Q: What does DFT-r2SCAN give for the (100) surface plane of NaNi$_{2}$Ga (Fm$\bar{3}$m) (alternate slab termination)?
A: The surface energy is 1.15 J/m².

Task: estimate the r²SCAN+rVV10 result for the (105) surface of Zr3Hg2H4 (I4/mmm).
Answer: surface energy 1.35 J/m²